Calculated properties

BaHfS₃ (barium hafnium sulfide) (#62), temperature: 100; PBEsol; largest eigenvalue of the κ_l tensor at 100 K (Peierls–Boltzmann equation, DFT-PBEsol) 5.24 W m-1 K-1; average lattice thermal conductivity of the isotopically pure crystal at 100 K (BTE, PBEsol) 4.97 W m-1 K-1; τ_4ph⁻¹/τ_tot⁻¹ of heat-carrying modes (100 K, BTE, PBEsol) 2.8 %; mean free path at which the normalised cumulative κ_ph reaches 0.5 at 100 K in PBEsol BTE calculations 35.0 nm; phonon thermal conductivity in the a direction at 100 K from the BTE with PBEsol force constants 5.17 W m-1 K-1; PBEsol phonon thermal conductivity in the b direction at 100 K from Boltzmann transport theory 5.24 W m-1 K-1